## LiInO2 [R-3m], (11-20) surface, 9.5 Å film
r²SCAN results
ionization energy: 5.7 eV

## zinc-blende AlP [F-43m], (110) surface, 17.5 Å film
GGA-PBE results
ionization energy: 5.7 eV

## orthorhombic Bi2Se3 [Pnma, #62], ultrathin sheet, 1 ML
optB88-vdW results
ionization energy: 5.8 eV

## AgS3Ta (1 1 0) [Cmcm, #63], slab thickness = 9.7 Å
WC results
ionization energy: 5.4 eV

## Pb4SnS5 [R-3m], (11-20) surface, 4.2 Å film
GGA-PBE results
ionization energy: 4.7 eV

## beta-Ga2O3 (0 0 1) [C2/m, #12], slab thickness = 22.6 Å
r2SCAN+D3(BJ) results
ionization energy: 7.1 eV

## MgHg2S3 [P3m1], (11-20) surface, 4.1 Å film
GGA-PBEsol results
ionization energy: 5.9 eV

## low quartz (O2Si), (0001)-oriented surface, slab thickness = 7.4 Å
GGA-PBEsol results
ionization energy: 8.5 eV
experiment: O2Si (amorphous): ionisation energy = 9.4 eV

## AlBi2O6Ti (11-20) [R-3, #148], slab thickness = 5.5 Å
GGA-PBEsol results
ionization energy: 3.6 eV

## InGaO2 [R3m], sheet, 3 layers
DFT-LDA results
remark: doubtful
ionization energy: 5.7 eV

## HfSSe [P2_1/m, #11], ultrathin sheet, 2 monolayers
HSE06@PBE results
ionization energy: 6.3 eV

## Pb2SSe (11-20) [R-3m, #166], slab thickness = 4.3 Å
optB88-vdW results
ionization energy: 4.9 eV

## Li4AgCuSb2 [R3m], (11-20) surface, 6.9 Å film
vdW-DF-C09 results
ionization energy: 3.6 eV

## Mo3S5Se, ultrathin sheet
GGA-PBE results
remark: doubtful
ionization energy: 6.0 eV

## WMoSe4 [Pmma], sheet, 2 layers
DFT-LDA results
ionization energy: 5.3 eV

## GeO2, film, in (101) orientation,, thickness ≈ 7 Å
GGA-PBEsol results
ionization energy: 7.3 eV

## Al2O3, film, in (0001) orientation,, about 9 Å thick, with scandium in place of the outermost aluminum
optB88-vdW results
ionization energy: 3.1 eV

## Cs2Rb2S3Se3 (0 1 0) [Cm, #8], slab thickness = 15.9 Å
GGA-PBE results
ionization energy: 4.4 eV

## YScInN3 [I4mm], (110) surface, 7.1 Å film
GGA-PBE results
ionization energy: 3.7 eV

## AlNbO4 (0 1 0) [Pbcn, #60], slab thickness = 11.3 Å
r2SCAN+D3(BJ) results
ionization energy: 7.1 eV

## Ga2NP [R3m], (11-20) surface, 5.3 Å film
r²SCAN results
ionization energy: 5.4 eV

## C2GeSi3 (1 0 0) [Imm2, #44], slab thickness = 9.4 Å
GGA-PBEsol results
ionization energy: 5.3 eV

## rutile O2Sn (1 0 0) [P4_2/mnm, #136], slab thickness = 11.9 Å
HSE06@PBE results
ionization energy: 9.3 eV
experiment: O2Sn (P42/mnm): ionisation energy = 7.9 eV (valence band maximum relative to vacuum)

## Ge2BiSbTe5 [Cm], (010) surface, 12.1 Å film
LAK results
ionization energy: 4.4 eV

## InN (11-20), slab thickness = 5.4 Å
GGA-PBEsol results
ionization energy: 5.3 eV

## KS2Sb (0 0 1) [C2/c, #15], slab thickness = 8.8 Å
PBE0@PBE results
ionization energy: 5.4 eV

## half-Heusler BiLuPt (1 1 0), slab thickness = 9.2 Å
GGA-PBE results
ionization energy: 3.7 eV

## ilmenite-type LiNbO3 (0001), slab thickness = 9.2 Å
DFT-LDA results
ionization energy: 7.0 eV

## CsF6Sb (11-20) [R-3, #148], slab thickness = 11.3 Å
GGA-PBE results
ionization energy: 9.4 eV

## cubic BH4K (1 1 0) [F-43m, #216], slab thickness = 4.7 Å
HSE06+D3(BJ) results
ionization energy: 7.7 eV

## rock-salt BaO (1 1 0), slab thickness = 7.8 Å
GGA-PBE results
ionization energy: 2.7 eV
experiment: BaO (Fm-3m): ionisation energy = 5 eV (photoemission threshold)

## AsBiGaIn (11-20) [R3m, #160], slab thickness = 11.0 Å
r2SCAN+D4 results
ionization energy: 4.6 eV